Simulation summary

At the r2SCAN level, hafnium nitride (HfN) [P63/mmc, hexagonal] shows a reflectance difference between polarizations at 532 nm of 18 points.